Simulation summary

- Ni2AuZn in Pmmn, (100) surface, 10.6 Å film: PBEsol+DMFT largest lasting moment of a d shell in the paramagnet 0.380 μB, largest instantaneous moment of a d shell 0.991 μB, mass enhancement of the quasiparticles 2.084
- FeNi4 in I4/m: PBEsol+DMFT largest lasting moment of a d shell in the paramagnet 2.454 μB, largest instantaneous moment of a d shell 2.706 μB
- Ru2Co5, slab model of the (0001) surface, about 14 Å thick ({111} on the underlying cubic axes), with Ir for the outermost Ru: PBEsol+DMFT largest lasting moment of a d shell in the paramagnet 0.802 μB, largest instantaneous moment of a d shell 1.636 μB, mass enhancement of the quasiparticles 1.995
- orthorhombic Ca3Mn2O7 in #36, Re dopant on a Mn site (Re_Mn), 1 in 8: PBEsol+DMFT (remark: not the ground state) largest lasting moment of a d shell in the paramagnet 3.071 μB, largest instantaneous moment of a d shell 3.268 μB
- TaMn2Ge in #123: PBEsol+DMFT largest lasting moment of a d shell in the paramagnet 0.546 μB, largest instantaneous moment of a d shell 1.919 μB
- CrAs2 in Pnn2: PBEsol+DMFT largest lasting moment of a d shell in the paramagnet 2.469 μB, largest instantaneous moment of a d shell 2.885 μB
- Zr3Ag in #223, Pd dopant on an Ag site (Pd_Ag), 25% Pd: PBEsol+DMFT largest lasting moment of a d shell in the paramagnet 0.029 μB, largest instantaneous moment of a d shell 0.835 μB
- Ta2NbAsP2 in #38: PBEsol+DMFT largest lasting moment of a d shell in the paramagnet 0.033 μB, largest instantaneous moment of a d shell 1.716 μB, mass enhancement of the quasiparticles 1.031